Computed values

harmonic transition-state theory on RPBE//rev-vdW-DF2 predicts that the reaction Ru(EtCp)(dmpd)* → Ru(CH3C(CH)CHC(CH2)CH3)(EtCp)* + H* on Ru(0001) precovered with 0.6 (EtCp) per nm² (1.59 nm² cell, dmpd: 2,4-dimethylpentadienyl) (remark: may be too fast, as any rise to the separated fragments isn't counted; the reactant is unbound in this method, so this means little) has a log₁₀ of the forward rate constant kf (s⁻¹) at 200 °C of 0.8, a log₁₀ of the forward rate constant kf (s⁻¹) at 300 °C of 2.9 and a log₁₀ of the forward rate constant kf (s⁻¹) at 400 °C of 4.4.